Compound & Space group & Case & Method & Magnetic moment of Re at the site nearest the fault plane [μ_B] & Magnetic moment of Re far from the fault [μ_B] \\
\hline
Au & Fm3̄m & Re replacing Au at the coherent twin interface with (111) twin plane & r2SCAN & 2.17 & 2.04 \\